According to PET-OMAD-S+D3(BJ) (machine-learned potential), AlIn$_2$N$_3$ (space group Cmc2$_1$, no. 36) (-3% strain along the [010] axis, no transverse cell relaxation) has a strain energy E$_s$ of 9.535 meV atom⁻¹ and a longitudinal stress in uniaxial tension (+) or compression (−) of -7.795 GPa.
According to DFT (PBE), Ge$_2$N$_2$O (space group Cmc2$_1$, no. 36) ((100) in-plane biaxial strain of -2.4%) has a strain energy E$_s$ of 9.923 meV atom⁻¹ and a half-trace of the in-plane stress tensor (compression negative) of -4.240 GPa.
At the PBE+D3(BJ) level, 1T-hafnium(IV) selenide (space group P$\bar{3}$m1, no. 164) (shear strain of +1.5% between the [11$\bar{2}$0] and [0001] directions) shows a strain energy E$_s$ of 0.242 meV atom⁻¹ and a shearing stress (τ) of 0.214 GPa.
At the SevenNet-l3i5 (machine-learned potential) level, CoNiPdPt (space group Cmmm, no. 65) (uniaxial [001] strain of +0.5%) shows a strain energy E$_s$ of 0.180 meV atom⁻¹ and a longitudinal stress in uniaxial tension (+) or compression (−) of 0.850 GPa.
According to Tersoff (force field), ordered Ge$_{0.2}$Si$_{0.8}$ (space group C2/m, no. 12) (+3% strain along the [010] axis, no transverse cell relaxation) has a strain energy E$_s$ of 9.850 meV atom⁻¹ and a longitudinal stress in uniaxial tension (+) or compression (−) of 5.035 GPa.
At the r2SCAN meta-GGA level, AsIn$_6$P$_5$ (space group C222, no. 21) (-2.4% (001) biaxial strain, out-of-plane dimension fixed) shows a strain energy E$_s$ of 14.63 meV atom⁻¹ and a half-trace of the in-plane stress tensor (compression negative) of -3.936 GPa.
At the DFT (PBEsol) level, Ga2AlP3 (space group I-4m2) (-0.75% biaxial strain in the (001) plane) shows a strain energy E$_s$ of 1.056 meV atom⁻¹ and a half-trace of the in-plane stress tensor (compression negative) of -1.046 GPa.
At the DFT (PBEsol) level, a sheet of GeSSe (-0.8% biaxial strain in its plane) shows a strain energy E$_s$ of 1.273 meV atom⁻¹.
According to DFT (PBEsol), Ba2ZrTiO6 (space group P4/mmm) (+2% biaxial strain in the (110) plane, other dimensions held) has a strain energy E$_s$ of 12.42 meV atom⁻¹ and a half-trace of the in-plane stress tensor (compression negative) of 7.344 GPa.
According to PET-OMAD-S+D3(BJ) (machine-learned potential), ordered Mg$_{0.75}$Zn$_{0.25}$S (space group Pm$\bar{3}$m, no. 221) ((001) in-plane biaxial strain of -0.75%) has a strain energy E$_s$ of 1.193 meV atom⁻¹ and a half-trace of the in-plane stress tensor (compression negative) of -1.562 GPa.
According to DFT (PBEsol), Ru2GeSi (space group P21) (+3% uniaxial strain along [100]) has a strain energy E$_s$ of 5.935 meV atom⁻¹ and a longitudinal stress in uniaxial tension (+) or compression (−) of 4.668 GPa.
At the rigid-ion Morse (force field) level, Sn3GeO8 (space group C2/m) (-3% uniaxial strain along [100]) shows a strain energy E$_s$ of 6.503 meV atom⁻¹ and a longitudinal stress in uniaxial tension (+) or compression (−) of -6.102 GPa.